Relaxed structures from a DFT study of these cases, among others:
- the reaction SnH3* + F* + H2(g) → SnH4* + HF(g) at a top Sn atom (originally bonded to 6 F) on SnF4(001)
- the reaction SnH4* → Sn vacancy + SnH4(g) at a top Sn atom (originally bonded to 6 F) on SnF4(001)
- the reaction Sn* + 4 F* → Sn vacancy + SnF4(g) at a top Sn atom (originally bonded to 6 F) on SnF4(001)
- the reaction Sn* + 4 F* + 4 H2(g) → Sn vacancy + SnH4(g) + 4 HF(g) at a top Sn atom (originally bonded to 6 F) on SnF4(001)
- the etch reaction SnF4(s) + 4 H2(g) → SnH4(g) + 4 HF(g) of bulk SnF4 (I4/mmm)
- the reaction SnH3* + F* + SiH4(g) → SnH4* + SiH3F(g) at a top Sn atom (originally bonded to 6 F) on SnF4(001)
- the reaction Sn* + 4 F* + 4 SiH4(g) → Sn vacancy + SnH4(g) + 4 SiH3F(g) at a top Sn atom (originally bonded to 6 F) on SnF4(001)
- a top Sn atom (originally bonded to 6 F) carrying 3 H (the surface has 3 F fewer) on SnF4(001)

They can include metastable forms and reference structures, such as a clean host or a free molecule. Learned potentials proposed many of the starting structures, and made any amorphous part.

A slab (F116H4Sn30), relaxed in r2SCAN+rVV10 with the first 40 atoms held:
150
Lattice="12.8433 0 0 0.0001 12.8432 0 0 0 30" pbc="T T F"
F 6.421 -0.001 6
F 2.568 1.284 6
F 11.558 2.568 6
F 7.705 3.852 6
F 3.853 5.136 6
F 0 6.421 6
F 8.99 7.705 6
F 5.137 8.99 6
F 1.284 10.274 6
F 10.274 11.558 6
Sn 6.421 -0.001 7.871
F 4.495 0.642 7.851
F 10.916 0.641 7.852
Sn 2.568 1.284 7.872
F 0.641 1.926 7.852
F 7.064 1.926 7.851
Sn 11.558 2.568 7.872
F 3.21 3.21 7.852
F 9.632 3.211 7.852
Sn 7.705 3.852 7.872
F 5.779 4.495 7.852
F 12.201 4.494 7.852
Sn 3.852 5.137 7.872
F 1.926 5.779 7.852
F 8.348 5.779 7.852
Sn -0.001 6.421 7.871
F 4.495 7.063 7.851
F 10.916 7.063 7.852
Sn 8.99 7.705 7.872
F 0.642 8.347 7.852
F 7.063 8.348 7.852
Sn 5.137 8.989 7.872
F 3.21 9.632 7.852
F 9.633 9.632 7.852
Sn 1.284 10.274 7.872
F 5.779 10.916 7.852
F 12.201 10.916 7.852
Sn 10.274 11.558 7.872
F 1.927 12.2 7.852
F 8.348 12.2 7.852
F 0.001 0 9.828
F 2.578 1.28 9.763
F 8.984 1.284 9.814
F 5.136 2.564 9.805
F 11.551 2.564 9.761
F 1.289 3.846 9.82
F 7.702 3.84 9.762
F 3.859 5.131 9.76
F 10.268 5.131 9.82
F -0.001 6.422 9.76
F 6.426 6.415 9.827
F 2.577 7.716 9.819
F 8.989 7.71 9.761
F 5.143 9 9.762
F 11.55 8.999 9.82
F 1.286 10.28 9.761
F 7.705 10.275 9.804
F 3.851 11.559 9.799
F 10.263 11.564 9.762
F 6.419 12.842 9.759
Sn -0.001 0.004 11.718
F 4.54 0.621 11.715
F 10.906 0.635 11.713
Sn 8.994 1.289 11.703
F 0.625 1.933 11.69
F 7.042 1.876 11.723
Sn 5.128 2.574 11.694
F 3.219 3.226 11.704
F 9.631 3.207 11.717
Sn 1.28 3.853 11.711
F 5.799 4.478 11.717
F 12.198 4.495 11.694
Sn 10.276 5.142 11.71
F 1.932 5.777 11.688
F 8.348 5.771 11.704
Sn 6.421 6.419 11.717
F 4.496 7.048 11.685
F 10.916 7.068 11.697
Sn 2.572 7.701 11.709
F 7.078 8.346 11.703
F 0.646 8.353 11.691
Sn 11.565 8.992 11.71
F 3.209 9.638 11.707
F 9.632 9.647 11.718
Sn 7.709 10.264 11.693
F 12.193 10.923 11.702
F 5.792 10.964 11.713
Sn 3.842 11.551 11.688
F 1.933 12.204 11.711
F 8.294 12.214 11.721
F 8.911 1.238 13.593
F 2.518 1.337 13.586
F 5.16 2.48 13.588
F 1.285 3.886 13.595
F 10.285 5.136 13.596
F 3.914 5.168 13.646
F 0.012 6.43 13.642
F 6.455 6.402 13.601
F 2.556 7.703 13.593
F 9.014 7.721 13.644
F 5.122 8.93 13.579
F 11.562 8.998 13.596
F 1.292 10.296 13.633
F 7.64 10.339 13.587
F 3.936 11.603 13.586
F 12.825 12.838 13.602
F 11.576 2.553 13.655
F 7.729 3.8 13.674
F 10.228 11.571 13.67
H 6.36 12.819 13.825
H 4.39 0.711 15.443
H 5.752 10.803 15.43
Sn 2.71 1.303 15.494
F 0.732 1.928 15.538
Sn 11.649 2.554 15.547
F 3.24 3.298 15.541
Sn 3.92 5.218 15.541
F 8.401 5.754 15.541
Sn 0.037 6.434 15.534
F 4.544 7.148 15.538
Sn 9.011 7.692 15.539
F 7.092 8.318 15.536
F 0.637 8.374 15.547
Sn 5.189 9.115 15.488
F 3.195 9.644 15.533
Sn 1.285 10.307 15.53
F 12.188 10.919 15.533
F 1.932 12.223 15.531
Sn 6.323 12.798 15.493
F 10.937 0.644 15.57
F 9.692 3.178 15.572
Sn 7.759 3.824 15.568
F 5.833 4.503 15.567
F 12.241 4.5 15.552
F 1.975 5.831 15.551
F 10.944 7.066 15.55
F 9.627 9.634 15.565
Sn 10.263 11.568 15.564
F 7.062 1.926 15.667
F 8.338 12.185 15.662
H 6.126 12.697 17.157
F 2.616 1.326 17.386
F 11.64 2.559 17.419
F 7.778 3.875 17.441
F 3.924 5.216 17.413
F 0.03 6.428 17.405
F 9.018 7.688 17.411
F 5.162 9.04 17.381
F 1.266 10.307 17.403
F 10.31 11.551 17.438
